First-principles data

GaMoO4 (space group Cmmm)
functional: PBEsol
volume per atom: 10.4 Å³/atom